r²SCAN gives the (010) surface of In2ZrTe3 (C2/m) (12.8 Å film) an ionization potential (IP) of 4.61 eV.